With PBEsol on r2SCAN geometries, we obtain for solute Os atoms in tetragonal Mo1 Si2 in I4/mmm, no. 139 (Δμi ≤ 0 and vacancy E_f ≥ 0 as the only bounds on the rich limits, no limits from other compounds) (remark: not checked against measurements; may not be converged with the cell's size; this route is in doubt) an activation energy for interstitial diffusion at equilibrium under Mo-rich conditions, referenced to the most stable site of 7.72 eV and an activation energy for interstitial diffusion at equilibrium under Si-rich conditions, referenced to the most stable site of 9.53 eV.
Calculations on dissolved Cd in Mo2C in Pbcn (rich limits set by the pure elements or spontaneous vacancies, ignoring other compounds) with RPBE on r2SCAN geometries (remark: not checked against measurements) yield an activation energy for interstitial diffusion at equilibrium under Mo-rich conditions, referenced to the most stable site of 5.32 eV and an activation energy for interstitial diffusion at equilibrium under C-rich conditions, referenced to the most stable site of 5.59 eV.